V_O near the a-La2O3/a-SiO2 interface, d = 3.1 Å from interface 1 into a-La2O3, local coordination 4 × La by r2SCAN (remark: one site in one model; the glass itself may hold the carrier; a charge may be bound only by the small cell; the same calculation in HSE06 missed its lab check) -> (0/-1) charge transition level above the a-La2O3 VBM 3.62 eV
an O vacancy near the interface of amorphous La2O3 on amorphous HfO2, 5.4 Å into the amorphous HfO2 from interface 1, at a site bonded to 3 Hf by TASK (remark: one site in one model; a metastable level in HSE06; not converged with the cell's size; a lower structure may be missing; the same calculation in HSE06 missed its lab check) -> (+2/+1) charge transition level above the a-La2O3 VBM 3.61 eV